Computed values

Q: What does transition-state theory on rev-vdW-DF2//r2SCAN+rVV10 (no better than guessing on published processes) give for the initial uptake of (benzene)(1,3-cyclohexadiene)ruthenium with no inhibitor on Mo(110) (clean) vs. a-SiO$_2$ (4.1 OH nm⁻²) (under 10 Pa of precursor) (remark: this method missed its lab check on sticking probabilities; first steps on ideal surfaces, not a film's selectivity; one patch of a glass that a learned potential made; the limits are for a further step that takes 1 s or no time; the slab has a lower form; this approach missed its lab check on selectivity; uptake on Mo(110) may be too high; uptake on SiO2 may be too low)?
A: The lower bound on the uptake rate on Mo(110) relative to that on SiO$_2$ at 150 °C, as log10 is 2.7, the lower bound on the uptake rate on Mo(110) relative to that on SiO$_2$ at 250 °C, as log10 is 3.2, the lower bound on the uptake rate on Mo(110) relative to that on SiO$_2$ at 350 °C, as log10 is 3.6, the upper limit of the common logarithm of the uptake rate on Mo(110) divided by that on SiO$_2$, 150 °C is 6.0, the upper limit of the common logarithm of the uptake rate on Mo(110) divided by that on SiO$_2$, 250 °C is 8.6 and the upper limit of the common logarithm of the uptake rate on Mo(110) divided by that on SiO$_2$, 350 °C is 10.3.